SnSb, (100) slab, approx. thickness 15 Å, Pb instead of the outermost Sn by PBEsol -> work function 4.0 eV
heideite (FeTi2S4), (001) surface plane, 10.5 Å thin film by PBEsol -> work function 4.7 eV